Calculated properties

[r2SCAN] Ti5Al2Sn in I4/mmm, tetragonal (remark: With all its spins parallel, the crystal lies 3.0 meV per spin above this order in r2SCAN, which is far less than in the model. So its spins don't follow the model, and none of these values can be relied on): paramagnetic Curie temperature θp = -57 K
[r2SCAN] Cu2NiSe4 in P-1, triclinic: paramagnetic Curie temperature θp = 88 K
[r2SCAN+U] CaZn2MnF8 in I-4: paramagnetic Curie temperature θp = -0.50 K
[r2SCAN+rVV10] BaMnSnS4 in Fdd2, orthorhombic: paramagnetic Curie temperature θp = -44 K
[r2SCAN] Y6RhSn2 in P-62m, hexagonal: paramagnetic Curie temperature θp = 231 K
[r2SCAN] Ag2RhV2S6 in P-1, triclinic (remark: With all its spins parallel, the crystal lies 96 meV per spin above this order in r2SCAN, which is far more than in the model. So its spins don't follow the model, and none of these values can be relied on): paramagnetic Curie temperature θp = 374 K
[r2SCAN] Gd3TaO7 in P-1, triclinic: paramagnetic Curie temperature θp = -19 K
[r2SCAN+U] K3Mg2VF9 in P-3m1, trigonal: paramagnetic Curie temperature θp = -0.45 K
[r2SCAN+U] K4CuV5O15Cl in P4, tetragonal: paramagnetic Curie temperature θp = -0.34 K
[r2SCAN+U] Cs2Fe(SO4)2·6H2O in P21/c: paramagnetic Curie temperature θp = 0.060 K
[r2SCAN+U] GaAl2VO6 in R3, rhombohedral: paramagnetic Curie temperature θp = -16 K
[r2SCAN] La2Fe2Ge2N in C2/m, monoclinic: paramagnetic Curie temperature θp = -1120 K